1. cubic In4CuPd3 [#229], point defect H(i): r²SCAN+rVV10 (remark: in a cell of 8 atoms) binding energy of a single interstitial H atom -0.71 eV, ΔV_rel(H_i) 13.3 Å^3
2. orthorhombic AlMoSi [#62], point defect H(i): r2SCAN meta-GGA binding energy of a single interstitial H atom 0.08 eV, ΔV_rel(H_i) 2.3 Å^3, change in total magnetic moment of the cell on adding one H atom 0.00 μB
3. cubic Be16Cu4Pt3Ge [#215], point defect H(i): r2SCAN meta-GGA binding energy of a single interstitial H atom -1.35 eV, ΔV_rel(H_i) 4.5 Å^3, change in total magnetic moment of the cell on adding one H atom 0.00 μB
4. LiAu14Zn10In3 [R3], interstitial H: r2SCAN meta-GGA binding energy of a single interstitial H atom -0.62 eV, ΔV_rel(H_i) 1.4 Å^3, change in total magnetic moment of the cell on adding one H atom 0.00 μB
5. tetragonal AuPd2Ca5 [#140], point defect H(i): r2SCAN meta-GGA binding energy of a single interstitial H atom 0.70 eV, ΔV_rel(H_i) -3.5 Å^3, change in total magnetic moment of the cell on adding one H atom 0.00 μB
6. orthorhombic NiSc2Ge6 [#64], point defect H(i): r2SCAN meta-GGA binding energy of a single interstitial H atom -0.58 eV, ΔV_rel(H_i) 1.4 Å^3, change in total magnetic moment of the cell on adding one H atom 0.00 μB
7. orthorhombic GaPdLa2 [#59], point defect H(i): r2SCAN meta-GGA binding energy of a single interstitial H atom 0.90 eV, ΔV_rel(H_i) 1.5 Å^3, change in total magnetic moment of the cell on adding one H atom 0.00 μB
8. monoclinic BiYNa2Te4 [#10], point defect H(i): r²SCAN+rVV10 binding energy of a single interstitial H atom -1.62 eV, ΔV_rel(H_i) 1.0 Å^3, change in total magnetic moment of the cell on adding one H atom 0.97 μB
9. tetragonal Bi4Pd15La [#123], point defect H(i): r2SCAN meta-GGA binding energy of a single interstitial H atom 0.09 eV, ΔV_rel(H_i) 3.2 Å^3, change in total magnetic moment of the cell on adding one H atom 0.00 μB
10. C40 niobium digermanide, point defect H(i): r2SCAN meta-GGA (remark: in a cell of 9 atoms) binding energy of a single interstitial H atom -0.84 eV, ΔV_rel(H_i) 3.5 Å^3
11. W3CrTc8Si4 [Pm-3m], interstitial H: r2SCAN meta-GGA binding energy of a single interstitial H atom -0.62 eV, ΔV_rel(H_i) 2.3 Å^3, change in total magnetic moment of the cell on adding one H atom 0.02 μB
12. hexagonal TaZr4Hf3C4N4 [#194], point defect H(i): r2SCAN meta-GGA binding energy of a single interstitial H atom -0.12 eV, ΔV_rel(H_i) 2.7 Å^3, change in total magnetic moment of the cell on adding one H atom 0.00 μB
13. monoclinic Zr32N43 [#12], point defect H(i): r2SCAN meta-GGA binding energy of a single interstitial H atom 2.55 eV, ΔV_rel(H_i) -0.5 Å^3, change in total magnetic moment of the cell on adding one H atom -1.73 μB
14. tetragonal Au3CaSi [#129], point defect H(i): r2SCAN meta-GGA binding energy of a single interstitial H atom -0.38 eV, ΔV_rel(H_i) 3.5 Å^3, change in total magnetic moment of the cell on adding one H atom 0.00 μB
15. tetragonal Cd2IrRh4SiB2 [#127], point defect H(i): r2SCAN meta-GGA binding energy of a single interstitial H atom -0.91 eV, ΔV_rel(H_i) 4.0 Å^3, change in total magnetic moment of the cell on adding one H atom 0.00 μB
16. tetragonal BiTbTe [#129], point defect H(i): r²SCAN+rVV10 (remark: in a cell of 12 atoms) binding energy of a single interstitial H atom -0.74 eV, ΔV_rel(H_i) 4.4 Å^3
17. rhombohedral MoVTiN3 [#146], point defect H(i): r2SCAN meta-GGA binding energy of a single interstitial H atom -0.97 eV
18. UFe2SiC [Cmcm], interstitial H: r2SCAN meta-GGA binding energy of a single interstitial H atom -0.43 eV, ΔV_rel(H_i) 1.7 Å^3, change in total magnetic moment of the cell on adding one H atom 0.31 μB
19. tetragonal GaMnFe2 [#123], point defect H(i): r2SCAN meta-GGA binding energy of a single interstitial H atom 0.31 eV, ΔV_rel(H_i) 0.5 Å^3, change in total magnetic moment of the cell on adding one H atom -0.69 μB, loss of net moment upon insertion of a single hydrogen atom 0.69 μB
20. hexagonal ReTaSi4 [#181], point defect H(i): r2SCAN meta-GGA binding energy of a single interstitial H atom -2.18 eV, ΔV_rel(H_i) 4.9 Å^3, change in total magnetic moment of the cell on adding one H atom 0.00 μB
21. monoclinic Al9Sc7O24 [#8], point defect H(i): r2SCAN meta-GGA (remark: may include the filling of a band) binding energy of a single interstitial H atom -3.16 eV
22. Ni2RhSi6 [Immm], interstitial H: r2SCAN meta-GGA binding energy of a single interstitial H atom -1.58 eV, ΔV_rel(H_i) 3.4 Å^3, change in total magnetic moment of the cell on adding one H atom 0.00 μB
23. KSn2Sb2 [R-3m], interstitial H: r2SCAN meta-GGA binding energy of a single interstitial H atom -0.23 eV, ΔV_rel(H_i) 9.0 Å^3, change in total magnetic moment of the cell on adding one H atom 0.00 μB
24. trigonal indium antimony telluride [#164], point defect H(i): r2SCAN meta-GGA binding energy of a single interstitial H atom -0.75 eV, ΔV_rel(H_i) 10.9 Å^3, change in total magnetic moment of the cell on adding one H atom 0.00 μB